{"formula": "ordered Mg0.75Hg0.25Te", "sg": "P-43m, #215", "xc": "DFT (r2SCAN)", "computed Eg^dir [eV]": 1.56}
{"formula": "ordered Cd0.8Zn0.2Te", "sg": "R3m, #160", "xc": "HSE06+D3", "computed Eg^dir [eV]": 1.68, "computed band gap with SOC [eV]": 1.38, "calculated density [g/cm3]": 5.94, "E_compound − E_competing phases [meV per atom]": 13, "experimental value": "Cd0.8Zn0.2Te (alloy, F-43m): optical gap = 1.57 eV (300 K, transmission cut-on energy, optical transmission)"}